Simulation summary

The reaction [C6H5N]H* + SiH(NMe2)3 → [C6H5N]SiH(NMe2)2* + HNMe2 (SiH(NMe2)3 = tris(dimethylamino)silane) at a full inhibitor layer of aniline (bound by aniline → C6H6N* + ½ H2; 2.7 per nm²) on W(110) (clean surface) (slab cell with a surface area of 1.48 nm²) was studied in r2SCAN+rVV10 (remark: not checked against measurements), where its TS energy relative to separated reactants equals 1.17 eV, its reaction barrier from the adsorbed state equals 2.01 eV, its adsorbed-product state energy with respect to the isolated reactants equals -0.20 eV and its ΔEr for non-interacting reactants going to non-interacting products equals 0.11 eV.

The reaction InMe3 → InMe2* + Me* (InMe3 = trimethylindium) at a full inhibitor layer of aniline (bound by aniline → C6H6N* + ½ H2; 4.5 per nm²), less one molecule per cell, on clean TiN (100) facet (slab cell with a surface area of 1.78 nm²) was studied in optB88-vdW//r2SCAN+rVV10 (remark: not checked against measurements; its electronic state is in doubt), where its TS energy relative to separated reactants equals -0.02 eV, its reaction barrier from the adsorbed state equals 1.03 eV and its ΔETS = ETS(with inhibitor) − ETS(without inhibitor), best site on each surface equals 0.65 eV.

The reaction CCTBA → C12H9Co2O6* + H* (by C-H scission; CCTBA = dicobalt hexacarbonyl tert-butylacetylene) at a full inhibitor layer of aniline (bound by aniline → C6H6N* + ½ H2; 1.9 per nm²) on Ru(0001) (clean surface) (slab cell with a surface area of 1.57 nm²) was studied in r2SCAN+rVV10 (remark: not checked against measurements; other bonds change too; the inhibitors move aside, over an unknown barrier; the top may be a constrained point on the way into the layer), where its TS energy relative to separated reactants equals -0.93 eV and its ΔETS = ETS(with inhibitor) − ETS(without inhibitor), best site on each surface equals 6.10 eV.

The reaction O-H* + MoCl5 → O-MoCl4* + HCl at a full inhibitor layer of acetylacetone (enol) (bound by Hacac + OH* → C5H7O2* + H2O; 3.3 per nm²) on amorphous HfO2 with 6.7 OH per nm² (1.19 nm² cell) was studied in HSE06-D3(BJ)//r2SCAN+rVV10 (remark: not checked against measurements; from a constrained structure, not a true saddle; one patch of a glass that a learned potential made), where its TS energy relative to separated reactants equals -0.08 eV and its ΔETS = ETS(with inhibitor) − ETS(without inhibitor), best site on each surface equals 2.28 eV.

The reaction N-[C6H12BO2]* + HfCl4 → N-HfCl3* + [C6H12BO2]Cl at a full inhibitor layer of pinacolborane (bound by HBpin + H* → BC6H12O2* + H2; 1.7 per nm²) on NH2/NH-terminated amorphous Si3N4 (4.3 NH2/nm², 4.3 NH/nm²) (slab cell with a surface area of 1.16 nm²) was studied in HSE06-D3(BJ)//r2SCAN+rVV10 (remark: not checked against measurements; an unconfirmed saddle; its edge-sharing tetrahedra may be unusually reactive; one patch of a glass that a learned potential made; the slab has a lower form), where its TS energy relative to separated reactants equals -0.12 eV and its reaction barrier from the adsorbed state equals 1.76 eV.

The reaction O-[C3H9Si]* + GaCl3 → O-GaCl2* + [C3H9Si]Cl at a full inhibitor layer of (dimethylamino)trimethylsilane (bound by SiMe3(NMe2) + H* → SiC3H9* + C2H7N; 2.8 per nm²) on a-SiO2 with an OH site density of 4.1 sites/nm² (slab cell with a surface area of 1.45 nm²) was studied in optB88-vdW//r2SCAN+rVV10 (remark: not checked against measurements; one patch of a glass that a learned potential made; the slab has a lower form), where its TS energy relative to separated reactants equals 0.81 eV, its reaction barrier from the adsorbed state equals 1.55 eV, its adsorbed-product state energy with respect to the isolated reactants equals 0.00 eV and its ΔEr for non-interacting reactants going to non-interacting products equals 0.20 eV.

Within rev-vdW-DF2//r2SCAN+rVV10, the reaction O-H* + InMe3 → O-InMe2* + CH4 (InMe3 = trimethylindium) at a full inhibitor layer of aniline (bound by aniline + OH* → C6H6N* + H2O; 4.5 per nm²), less one molecule per cell, on a-Al2O3 with an OH site density of 7.2 sites/nm² (slab cell with a surface area of 1.11 nm²) (remark: not checked against measurements; one patch of a glass that a learned potential made; the slab has a lower form) is found to have a TS energy relative to separated reactants of 0.38 eV, a reaction barrier from the adsorbed state of 1.35 eV, a ΔETS = ETS(with inhibitor) − ETS(without inhibitor), best site on each surface of 1.07 eV, an adsorbed-product state energy with respect to the isolated reactants of -1.05 eV and a ΔEr for non-interacting reactants going to non-interacting products of -1.38 eV.

The reaction [C4H10O3P]* + Ru(tmm)(CO)3 → [C4H10O3P]Ru(tmm)(CO)2* + CO (Ru(tmm)(CO)3 = tricarbonyl(trimethylenemethane)ruthenium) at a full inhibitor layer of butylphosphonic acid (bound by BuPO3H2 → PC4H10O3* + ½ H2; 4.8 per nm²) on Pt(111) (clean surface) (slab cell with a surface area of 1.67 nm²) was studied in r2SCAN+rVV10 (remark: not checked against measurements; an unconfirmed saddle), where its TS energy relative to separated reactants equals 1.30 eV and its reaction barrier from the adsorbed state equals 1.67 eV.

Within ωB97M-V//r2SCAN+rVV10, the reaction Si-H* + Hf(NEtMe)4 → Si-NEtMe* + HfH(NEtMe)3 (Hf(NEtMe)4 = tetrakis(ethylmethylamido)hafnium) on Si(110), with one H on each top Si atom (1.25 nm² cell) (remark: r2SCAN+rVV10 missed its lab check on barriers; from a constrained structure, not a true saddle) is found to have a TS energy relative to separated reactants of 0.47 eV.

Within optB88-vdW//r2SCAN+rVV10, the reaction Mn(iPr-amd)2 → C16H33MnN4* + H* (by C-H scission; Mn(iPr-amd)2 = bis(N,N'-diisopropylacetamidinato)manganese) on Cu(111) (clean surface) (slab cell with a surface area of 1.48 nm²) (remark: r2SCAN+rVV10 missed its lab check on barriers; crowded by its periodic images) is found to have a TS energy relative to separated reactants of -1.07 eV.

The reaction Ru(EtCp)2 → C14H17Ru* + H* (by C-H scission; Ru(EtCp)2 = bis(ethylcyclopentadienyl)ruthenium) at a full inhibitor layer of (dimethylamino)trimethylsilane (bound by SiMe3(NMe2) → SiC4H12N* + CH3*; 1.1 per nm²) on bare WC(0001), ending in W (0.88 nm² cell) was studied in optB88-vdW//r2SCAN+rVV10 (remark: not checked against measurements; an unconfirmed saddle), where its TS energy relative to separated reactants equals -0.26 eV and its ΔETS = ETS(with inhibitor) − ETS(without inhibitor), best site on each surface equals 2.13 eV.

The reaction [C6H6N]* + MoCl5 → Cl* + [C6H6N]MoCl4 at a full inhibitor layer of aniline (bound by aniline + OH* → C6H6N* + H2O; 3.8 per nm²) on non-crystalline RuO2 skin on Ru(0001) carrying 3.8 OH groups per nm² (native oxide of ruthenium, modelled) (slab cell with a surface area of 1.57 nm²) was studied in r2SCAN+rVV10 (remark: not checked against measurements; a structure isn't fully relaxed; from a constrained structure, not a true saddle; one patch of a glass that a learned potential made), where its TS energy relative to separated reactants equals 0.01 eV.

Within HSE06-D3(BJ)//r2SCAN+rVV10, the reaction O-H* + HfCl4 → O-HfCl3* + HCl at a full inhibitor layer of butylphosphonic acid (bound by BuPO3H2 + OH* → PC4H10O3* + H2O; 1.4 per nm²) on amorphous WO3 with an OH density of 4.1 nm⁻², as a model of native W oxide (slab cell with a surface area of 1.46 nm²) (remark: not checked against measurements; one patch of a glass that a learned potential made) is found to have a TS energy relative to separated reactants of -0.52 eV, a reaction barrier from the adsorbed state of 0.77 eV, a ΔETS = ETS(with inhibitor) − ETS(without inhibitor), best site on each surface of 0.35 eV, an adsorbed-product state energy with respect to the isolated reactants of -1.26 eV and a ΔEr for non-interacting reactants going to non-interacting products of -0.87 eV.

Within rev-vdW-DF2//r2SCAN+rVV10, the reaction MoO2Cl2 → MoO2Cl* + Cl* at a full inhibitor layer of butylphosphonic acid (bound by BuPO3H2 → PC4H10O3* + ½ H2; 5.4 per nm²) on Co(0001) (clean surface) (slab cell with a surface area of 1.47 nm²) (remark: not checked against measurements; from a constrained structure, not a true saddle; the inhibitors move aside, over an unknown barrier; the top may be a constrained point on the way into the layer) is found to have a TS energy relative to separated reactants of 3.39 eV.

The reaction [C4H9S]* + Hf(NMe2)4 → NMe2* + [C4H9S]Hf(NMe2)3 (Hf(NMe2)4 = tetrakis(dimethylamido)hafnium) at a full inhibitor layer of butanethiol (bound by BuSH → C4H9S* + H*; 3.6 per nm²) on clean (111) face of CoSi2 exposing a Si-Co-Si triple layer (slab cell with a surface area of 1.10 nm²) was studied in rev-vdW-DF2//r2SCAN+rVV10 (remark: not checked against measurements; a higher saddle may lie on the way; from a constrained structure, not a true saddle; the true top may be higher), where its TS energy relative to separated reactants equals 2.87 eV and its reaction barrier from the adsorbed state equals 3.60 eV.

The reaction [C6H5N]H* + Ru(EtCp)2 → [C6H5N]Ru(EtCp)* + EtCpH (Ru(EtCp)2 = bis(ethylcyclopentadienyl)ruthenium) at a full inhibitor layer of aniline (bound by aniline + OH* → C6H6N* + H2O; 4.3 per nm²), less one molecule per cell, on amorphous InGaZnO4 with 6.9 OH per nm² (1.16 nm² cell) was studied in HSE06-D3(BJ)//r2SCAN+rVV10 (remark: not checked against measurements; a higher saddle may lie on the way; one patch of a glass that a learned potential made; the slab has a lower form), where its TS energy relative to separated reactants equals 3.77 eV.

Within optB88-vdW//r2SCAN+rVV10, the reaction [C6H6N]* + MoO2Cl2 → Cl* + [C6H6N]MoO2Cl at a full inhibitor layer of aniline (bound by aniline → C6H6N* + ½ H2; 3.9 per nm²), less one molecule per cell, on (2×1)-O/Mo(110) with 1/2 ML of O at 3-fold sites (slab cell with a surface area of 1.82 nm²) (remark: not checked against measurements; a lower path may exist; the top may be a constrained point on the way into the layer) is found to have a TS energy relative to separated reactants of -0.43 eV.

The reaction Ru(dmbd)(CO)2* + H2 → RuH(dmbd)(CO)2* + H* (with that H on an atom that held the fragment) on amorphous MoO3 with 4.1 OH per nm² (a model of molybdenum's native oxide), carrying the product of Ru(dmbd)(CO)3 → Ru(dmbd)(CO)2* + CO (slab cell with a surface area of 1.46 nm²) was studied in HSE06-D3(BJ)//r2SCAN+rVV10 (remark: not checked against measurements; a structure isn't fully relaxed; from a constrained structure, not a true saddle; its electronic state is in doubt; one patch of a glass that a learned potential made; the precursor's own reaction is doubtful; the reference surface relaxed to a lower form), where its TS energy relative to separated reactants equals 0.56 eV.

Within HSE06-D3(BJ)//r2SCAN+rVV10, the reaction [C2H5O]* + Hf(NMe2)4 → NMe2* + [C2H5O]Hf(NMe2)3 (Hf(NMe2)4 = tetrakis(dimethylamido)hafnium) at a full inhibitor layer of ethanol (bound by EtOH + OH* → C2H5O* + H2O; 5.7 per nm²) on OH-covered wurtzite CoO(0001) (5.7 bridging OH/nm²) as a model for the native oxide on Co (slab cell with a surface area of 1.40 nm²) (remark: not checked against measurements; an unconfirmed saddle) is found to have a TS energy relative to separated reactants of 1.36 eV and a reaction barrier from the adsorbed state of 2.04 eV.

The reaction O-H* + RuO4 → O-RuO3(OH)* on hydroxylated hexagonal La2O3(0001) (10.0 OH/nm²) (slab cell with a surface area of 1.20 nm²) was studied in HSE06-D3(BJ)//r2SCAN+rVV10 (remark: r2SCAN+rVV10 missed its lab check on barriers; the slab has a lower form; the surface has many forms, and lower ones may exist), where its TS energy relative to separated reactants equals -0.20 eV.

The reaction O-H* + Zr(NMe2)4 → O-Zr(NMe2)3* + HNMe2 (Zr(NMe2)4 = tetrakis(dimethylamido)zirconium) at a full inhibitor layer of butanethiol (bound by BuSH + OH* → C4H9S* + H2O; 3.0 per nm²), less one molecule per cell, on m-ZrO2(-111) hydroxylated with 4.5 bridging OH nm⁻² (slab cell with a surface area of 1.33 nm²) was studied in optB88-vdW//r2SCAN+rVV10 (remark: not checked against measurements; an unconfirmed saddle; other bonds change too), where its TS energy relative to separated reactants equals -1.27 eV, its reaction barrier from the adsorbed state equals 0.35 eV and its ΔETS = ETS(with inhibitor) − ETS(without inhibitor), best site on each surface equals 1.07 eV.